compound, symmetry, case, theory, remark, result, experiment
In3PAsSb (100) surface, "Imm2, No. 44", 4.4-Å-thick slab, LAK, -, ionization energy 4.9 eV, -
GeSiO4, P21/c, "(001) surface, 4.7 Å film", HSE06@PBE, -, electron affinity 3.5 eV, -
PtNiGe2, P21/m, "(010) surface, 5.5 Å film", r2SCAN+rVV10, doubtful: it includes the strain energy of another functional's geometry, surface energy 1.6 J/m², -
TiW2 (0001) surface, "P-3m1, No. 164", 11.0-Å-thick slab, LDA, -, computed band gap 0.0 eV, -
LiCuGa2Se4, "I-4, No. 82", "germanium atom occupying a gallium lattice site (site 2 of 2), on 1 of 8 sublattice sites", r²SCAN, -, lattice constant a 5.728 Å; lattice constant c 11.08 Å; mean distance from the doped site to its 4 nearest neighbours 2.546 Å; change in volume per atom 1.240 %, -
YAlO3, "Imma, No. 74", -, PBEsol, -, formation energy -3.4 eV per atom, "YAlO3 (perovskite, Pnma): formation enthalpy = -3.7589 eV/atom (298 K)"
TiPtSe2Te2, "Cm, No. 8", "2D sheet, 1 ML", r2SCAN+D3(BJ), -, formation energy -0.6 eV per atom, -
ordered Ta0.25Nb0.75AsP, "Cm, No. 8", -, LDA, doubtful: it includes the strain energy of another functional's geometry, formation energy -0.7 eV per atom, -
ordered HfS0.5Se1.5, "C2/m, No. 12", -, r²SCAN, doubtful, electron effective mass 0.46 electron masses, -
fluorite-type PbF2 (111) surface, -, 10.4-Å-thick slab, PBE, -, ionization energy 6.7 eV, -
TiTaTe4, "P-3m1, No. 164", "hafnium atom occupying a titanium lattice site, on 1 of 4 sublattice sites", PBE, -, density of states within about 0.4 eV of the Fermi level 0.517 states/eV per atom, -
TiNiGe (100) surface, "Pnma, No. 62", 9.3-Å-thick slab, PBEsol, -, work function 3.0 eV, -
rock-salt RbH, Fm-3m, "(110) surface, 12.6 Å film", PBE+D3(BJ), -, electron affinity 0.9 eV, -
Th2Cu, -, "(101) film, about 9 Å thick, with Ag for the outermost Cu", LDA, -, density of states within about 0.2 eV of the Fermi level 1.345 states/eV per atom, -
Ir2PdNiSi4, Pm, -, LDA, -, formation energy -0.7 eV per atom, -
GaAl2As3, -, "(010) thin film, t_film ≈ 12 Å, surface ∥ parent {110}_cubic", PBE, -, lattice constant a 4.060 Å; lattice constant b 5.734 Å; mean distance to the nearest neighbour 2.468 Å; height between the outermost atoms 10.65 Å, -